Simulation summary

## MoMg3O6 (space group No. 146)
HSE06 results
remark: with a line 95% as strong at 657 cm⁻¹
HSE06 frequency of the strongest IR mode: 493 1/cm

## Pd8AgSe15 (space group No. 146)
r2SCAN+rVV10 results
net magnetization: 0.0 μB per atom

## Ni2Ca3Ge7 (space group No. 65)
r2SCAN results
E_f: -0.4 eV/atom

## GdBrF2 (space group No. 166)
HSE06 results
calculated minimum direct band gap: 6.10 eV
bandgap calculated with spin–orbit coupling (SOC): 5.74 eV